Calculated properties

Within r²SCAN, Lu$_{2}$TiTa$_{2}$Si$_{4}$ (space group P2$_{1}$, No. 4) is found to have a heat of formation of -0.84 eV per atom.